{"compound": "Sc₄P₂SbAsO₁₆", "space_group": "Immm, No. 71", "system": "[010] axis strained by +2.4%, remaining dimensions unchanged", "method": "HSE06 hybrid DFT", "calculated smallest direct gap [eV]": 2.780, "50th-percentile optical transition energy [eV]": 10.55}
{"compound": "TeF₆", "space_group": "Im3̄m, No. 229", "system": "at 6 GPa", "method": "HSE06+D3", "calculated smallest direct gap [eV]": 7.399, "elastic stiffness c11 [GPa]": 145.8, "elastic stiffness c12 [GPa]": 11.54, "elastic stiffness c44 [GPa]": -6.81}
{"compound": "Zn4P6N12S", "space_group": "I-43m", "method": "GAM", "calculated smallest direct gap [eV]": 4.650}
{"compound": "InAl₅As₃Bi₃", "space_group": "P3m1, No. 156", "method": "SOGGA11-X", "calculated smallest direct gap [eV]": 1.685}